beta-silicon nitride (P63/m), Ir substitutional on Si, q = -1, S = 1, approx. Cs point group by r²SCAN on HSE06 geometries (remark: the ground state is unsure) → net unpaired spin on all iridium atoms combined 1.16 electrons, net unpaired spin on all nitrogen atoms combined 0.70 electrons, net unpaired spin on all silicon atoms combined 0.14 electrons